Simulation summary

At the GGA-PBEsol level, a (112̄0) slab of C₂HgPbTi₄ (P6̄m2) (6.3 Å thin film) shows a D(E) averaged from about 0.2 eV below to about 0.2 eV above E_F of 0.970 states/eV per atom.